CoPdO2 delafossite, (10-11)-oriented surface, a half-occupied layer of Pd termination above O by r2SCAN+U -> surface energy 2.21 J/m²
KMnF4·H2O (C2/c), (11-1)-oriented surface, H termination above K by r2SCAN+U -> surface energy 0.24 J/m²
Th3Tl5 (Cmcm), (110)-oriented surface, Tl termination above Tl and 2 Th by r²SCAN -> surface energy 1.00 J/m²
full-Heusler Fe2VSi, (111)-oriented surface, a half-occupied layer of V termination above Fe by r²SCAN -> surface energy 2.84 J/m²
La3Ga (Pm-3m), (111)-oriented surface, La3Ga termination above La3Ga by r²SCAN -> surface energy 0.76 J/m²
double perovskite Sr2NdBiO6, (11-3)-oriented surface, 3 O termination above O by r²SCAN -> surface energy 1.10 J/m²
Rb2WS4 (Pnma), (101) surface, ending in Rb over 2 S and S by r2SCAN+rVV10 -> surface energy 0.30 J/m²
NaCr3O8 (C2/m), (10-1) surface, ending in 2 O over 2 O and Cr by r2SCAN+U -> surface energy 0.46 J/m²
Tm(NO3)3 (P21/c), (100)-oriented surface, O termination above O and N by r2SCAN+rVV10 -> surface energy 0.13 J/m²
ZrVO4 (C2/m), (110)-oriented surface, O termination above O and V by r2SCAN+U -> surface energy 0.91 J/m²
ZrNi2Al5 (I4/mmm), (101)-oriented surface, a half-occupied layer of Al termination above Al and Ni by r²SCAN -> surface energy 1.82 J/m²
Y2Ir3Al (R-3m), (10-11) surface, ending in half a plane of Ir over Y by r²SCAN -> surface energy 1.90 J/m²
Na4Be2SnSi6O18·2H2O (C2/c), (100) surface, ending in half a plane of Be over 2 O by r²SCAN -> surface energy 0.68 J/m²
MgP2 (P43212), (100)-oriented surface, 2 P termination above Mg by r²SCAN -> surface energy 1.03 J/m²
Au3In2 (P-3m1), (10-10)-oriented surface, a half-occupied layer of Au termination above AuIn by r²SCAN -> surface energy 0.81 J/m²
ScPdGa2 (Cmcm), (010)-oriented surface, Pd termination above 2 Ga by r²SCAN -> surface energy 1.31 J/m²